compound; symmetry; method; remark; volume [Å3/atom]
monoclinic GeGaF5; C2/c, monoclinic; SevenNet-0 (machine-learned potential); doubtful: it relaxed to a cell whose proportions differ from the given one's by over 8%; 14.9
InAlGa2P3Sb; Pm; GGA-PBEsol; -; 23.5
tetragonal In2GeSTe2; I4mm, tetragonal; r²SCAN; -; 26.9
monoclinic BiAs3Se6; P2_1/m, monoclinic; GGA-PBEsol; -; 24.7